crystal  symmetry  case  method  remark  result
RhIr₃O₈  Cmmm  (001) plane strained biaxially by -1%  LDA  -  electronic density of states near the Fermi level (within about 0.4 eV) 0.456 states/eV per atom; mean in-plane stress (negative in compression) -5.112 GPa
CaCo4O8  R-3m  +1% uniaxial strain along [0001]  GGA-PBEsol  doubtful  electronic density of states near the Fermi level (within about 0.4 eV) 0.566 states/eV per atom